First-principles data

crystal  case  method  remark  result
Al diffusion along the coincidence interface of Cu(111) with N-terminated WC-type TaN(0001)  matched at 4:3 surface cells, rotated by 30°, TaN strained by -0.6% and -0.6%  RPBE  the same calculation in r2SCAN missed its lab check; an idealized interface  relative energy of substitutional Al, referenced to the most stable Al state there 0.00 eV; relative energy of the substitutional Al–vacancy pair on Cu sites, referenced to the most stable Al state there 0.07 eV
GB diffusion of Al in the Σ5 (310)[001] symmetric tilt GB of fcc Cu  -  RPBE  the same calculation in r2SCAN missed its lab check  relative energy of substitutional Al, referenced to the most stable Al state there 0.00 eV; relative energy of the substitutional Al–vacancy pair on Cu sites, referenced to the most stable Al state there 0.58 eV; ΔE of the Al interstitial or interstitialcy vs. the most stable Al configuration there 0.30 eV